Calculated properties

At the transition-state theory on HSE06-D3(BJ)//r2SCAN+rVV10 level, (1-ethyl-1,4-cyclohexadiene)(ethylbenzene)ruthenium adsorbed on a full inhibitor layer of (dimethylamino)trimethylsilane (bound by SiMe3(NMe2) + H* → SiC3H9* + C2H7N; 0.7 per nm²) on methylated amorphous SiO2 with 2.8 Si-CH3/nm² and 1.4 OH/nm² (model of SiOCH) (1.45 nm² cell) (remark: not checked against measurements; crowded by its periodic images; one patch of a glass that a learned potential made; the slab may have a lower form; with estimated vibrations) shows an activation energy for molecular desorption from the Arrhenius equation at 250 °C of 0.81 eV, a lg(k_des/s⁻¹), molecular desorption, T = 150 °C of 9.4, a lg(k_des/s⁻¹), molecular desorption, T = 250 °C of 11.3 and a lg(k_des/s⁻¹), molecular desorption, T = 350 °C of 12.5.